Calculated properties

At the DFT-r2SCAN level, a Zr substitutional on Y in cubic YSb (F-43m, no. 216) (site fraction 1/16) shows a unit-cell parameter a of 6.910 Å, a ⟨dNN⟩ (dopant site, 4-fold coordination) of 2.822 Å and a ΔV/V (per-atom volumes) of -1.307 %. According to DFT-PBEsol, rhombohedral K3SbSe4 (R3c, no. 161) has a reciprocal of the direction-averaged inverse hole effective mass of 1.201 m_e. According to DFT-r2SCAN, a two-dimensional (2D) nanosheet of rhombohedral ZnSnSe2 (R3m, no. 160) (thickness 1 layer) (remark: doubtful) has a conduction band minimum below the vacuum level of 5.0 eV. At the DFT-PBE level, a (11-20) slab of trigonal Sn2GeSi (P3m1, no. 156) (6.4 Å thick hydrogen-passivated film) shows a calculated Eg (direct) of 1.685 eV. According to vdW-DF, Ni3Sn2Bi2 (C2/m) has a density of electronic states g(E) within roughly 0.2 eV on either side of the Fermi level of 0.471 states/eV per atom. According to PBE+D3(BJ), triclinic Al6GaInAs8 (P1, no. 1) (remark: doubtful: it includes the strain energy of another functional's geometry) has an enthalpy of formation of -0.4 eV/atom. At the DFT-PBE level, β-SiC shows a calculated maximum bandgap in the neighbourhood of the Fermi energy of 1.371 eV and a calculated E_LUMO − E_HOMO of 1.371 eV. As measured, it has a band gap of 2.36 eV (3C, 300 K). At the DFT-PBE level, a (110) slab of GaAs (16.3 Å thick film) shows a conduction band minimum below the vacuum level of 4.2 eV. Measurements on it find an electron affinity of 4.07 eV (single crystal, (110) face, photoelectric threshold minus gap).